Task: estimate the r²SCAN+rVV10 result for Rb2PdS2 (space group Immm).
Answer: theoretical density 4.39 g/cm3, ΔE vs. competing phases -69 meV/atom and cohesive energy of the solid 3.52 eV per atom

Q: What does r2SCAN meta-GGA give for ScZrN2 (space group R-3m)?
A: The plasma frequency anisotropy ω_p,mid/ω_p,max along the principal axes is 1.

Task: estimate the HSE06 hybrid DFT result for rhombohedral Na2SnGeF6 (space group R3m).
Answer: calculated minimum direct band gap 5.54 eV

Q: What does r²SCAN+rVV10 give for tetragonal SrSnBi2 (space group P4/mmm)?
A: The cell volume per atom is 31 A^3/atom.

Q: What does r²SCAN+rVV10 give for YSi2 (space group P42/mmc)?
A: The theoretical density is 4.22 g/cm3, the cohesive energy of the solid is 5.24 eV per atom and the Fermi-level density of states is 0.526 per eV per atom.
As measured, YSi2 (orthorhombic, distorted ThSi2 type, Imma) has a density of 4.5 g/cm³.

Task: estimate the PBEsol, harmonic result for hexagonal Li5BaCu4 (space group P6mm) (element: Ba).
Answer: lowest zone-centre optic phonon wavenumber calculated with PBEsol (negative when imaginary) 39 cm-1, PBEsol wavenumber of the highest mode at q = 0 with no LO-TO correction 362 cm-1, min ω_ph(q) over cell-doubling q (PBEsol, < 0 if imaginary) 20 cm-1, PBEsol frequency of the most unstable phonon mode (negative, or 0 if no mode is unstable) 0 cm-1, highest phonon frequency calculated with PBEsol 388 cm-1 and average phonon wavenumber in GGA-PBEsol 203 cm-1

Task: estimate the r2SCAN meta-GGA result for rhombohedral Nb2In7C (space group R-3m).
Answer: cell volume per atom 22 A^3/atom

Q: What does r2SCAN meta-GGA give for cubic Ni2FeAl (space group Fm-3m)?
A: The cell volume per atom is 12 A^3/atom.

Task: estimate the DD-r²SCANH with spin-orbit coupling result for rhombohedral Cs3AuTe2 (space group R-3c).
Answer: E_g^dir − E_g (DD-r2SCANH) 0.00 eV

Task: estimate the r2SCAN meta-GGA result for Be3As2 (space group Pmma).
Answer: calculated minimum direct band gap 0.78 eV

Task: estimate the r2SCAN meta-GGA result for trigonal ThZn2C2 (space group P-3m1).
Answer: elastic shear modulus 92.8 GPa and E-modulus 231 GPa

Q: What does r²SCAN+D4 give for HgIF (space group Pmmn)?
A: The theoretical density is 7.09 g/cm3 and the ΔE vs. competing phases is 16 meV/atom.

Q: What does r2SCAN meta-GGA give for TlAuCl4 (space group C2/c)?
A: The electron density-of-states effective mass is 6.16 mₑ, the r2SCAN electron effective mass m_n* (minimum over directions) is 1.71 mₑ, the effective electron mass m_n* in the direction of largest mass is 29.27 mₑ, the interband spacing to the next-higher band at the electron band edge is 0.07 eV, the hole density-of-states effective mass is 4.19 mₑ and the hole effective mass in the lightest direction is 1.27 mₑ.

Q: What does r2SCAN meta-GGA give for α-BBO (BaB2O4) (remark: without LO-TO splitting)?
A: The highest optical phonon frequency at Γ is 1531 cm-1.

Task: estimate the r2SCAN meta-GGA result for monoclinic AgPb2InS4 (space group P2/m).
Answer: ΔH_f -0.5 eV per atom

Q: What does r2SCAN meta-GGA give for tetragonal Li2CaF4 (space group I4/mmm)?
A: The cell volume per atom is 10 A^3/atom.